Formula; Space group; Theory; Valence band maximum below the vacuum level [eV]
O8 Pb6 Si1 (101̄0) surface; P31c; r2SCAN; 5.3